When Y2ZnSb4 (P-4m2) is calculated with PET-OMAD-S (machine-learned potential), the Voigt–Reuss–Hill shear modulus is 35.07 GPa, the modulus of elasticity (Hill average) is 88.67 GPa, the single-crystal elastic constant C11 is 119.6 GPa, the single-crystal elastic constant C12 is 50.75 GPa, the single-crystal elastic constant C13 is 46.15 GPa and the single-crystal elastic constant C33 is 66.78 GPa.
When CaMg2Pt3 (P4/mmm) is calculated with PET-OMat-S (machine-learned potential), the formation energy per atom is -0.82 eV atom⁻¹.